Computed values

Compound	Symmetry	Theory	High-frequency dielectric constant ε_∞ (r2SCAN)
ZnGa2AsP2H3Se	Cmc21	DFT-r2SCAN	6.65
ZnSc2S4	Fd-3m	DFT-r2SCAN	6.77
Na2Si2O5	Ccc2, #37	DFT-r2SCAN	2.24
Sn3(PO4)F3	R3	DFT-r2SCAN	3.37